{"formula": "CuAl2O4(010)", "sg": "No. 74", "xc": "r²SCAN+U", "surface energy [J/m²]": 1.11}